Within r2SCAN+rVV10 with HSE06 band edges, the iridium(111)–indium monoselenide monolayer interface (remark: this method failed a lab check: a barrier's change between two contacts, against spectra) is found to have an electron injection barrier of 0.556 eV and a hole injection barrier of 1.856 eV.